Simulation summary

Crystal & Symmetry & Functional & Electrons per atom (filled shells, Au 5d) & Band centre from the Fermi level (filled shells, Au 5d) [eV] & Electrons per atom (filled shells, Zn 3d) & Band centre from the Fermi level (filled shells, Zn 3d) [eV] & Electrons per atom (filled shells, Sb 5s) & Band centre from the Fermi level (filled shells, Sb 5s) [eV] \\
\hline
Au3ZnSb2 & I4/mmm, tetragonal & r²SCAN & 9.7 & -4.76 & 10 & -7.38 & 1.8 & -9.38 \\